Computed values

Ge3Si7 (Cm, No. 8) (-0.8% uniaxial strain along [010]) was studied in RPBE, where its conduction-band effective mass equals 0.26 m_0. AlGa2P2As (P3m1, No. 156) was studied in PBE, where its average volume per atom equals 21.8 Å³ per atom. Within SCAN, Ba2HfZrO6 (P4/mmm) (-0.8% biaxial strain in the (110) plane) is found to have an average volume per atom of 14.4 Å³ per atom. Within LDA, cubic ZrPbO3 (Pm-3m, No. 221) is found to have an enthalpy of formation of -2.72 eV atom⁻¹. chalcopyrite MgSiAs2 was studied in PBE, where its lowest optical-branch frequency at the BZ center (negative for an imaginary mode) equals 76.30 cm^-1. Within MACE-MPA-0 (machine-learned potential), VZrHf2O8 (Cmmm, No. 65) (-3.6% biaxial strain in the (001) plane, other dimensions held) is found to have a strain energy of 43.49 meV atom⁻¹ and a mean in-plane normal stress in the tension-positive convention of -17.25 GPa. Within GFN1-xTB (tight binding), SiSn (Imm2, No. 44) (-1.2% biaxial strain in the (001) plane) is found to have a strain energy of 2.005 meV atom⁻¹ and a mean in-plane normal stress in the tension-positive convention of -0.992 GPa. Within PBEsol, Ag7InS4 (C2/m, No. 12) is found to have a calculated electronic band gap of 0.57 eV. Na3AsTe4 (P-421c, No. 114) was studied in PBE, where its crystal density equals 4.355 g/cc, its average distance from each atom to its closest neighbor equals 2.855 Å, its lattice constant a equals 7.931 Å, its unit-cell edge length c equals 7.933 Å and its average Te-site bond length (first coordination sphere) equals 2.617 Å. Within PET-OMat-S (machine-learned potential), Sr4Sn3 (I-43d) is found to have a lowest optical-branch frequency at the BZ center (negative for an imaginary mode) of 45.83 cm^-1. Al2SbBi (R3m, No. 160) was studied in PBEsol (remark: without LO-TO splitting), where its highest optical phonon frequency at Γ equals 312 cm^-1. Within GFN1-xTB (tight binding), Ge6O (P-31m, No. 162) (at 10 GPa) (remark: doubtful: it relaxed to a cell whose proportions differ from the given one's by over 8%) is found to have a calculated electronic band gap of 0.00 eV.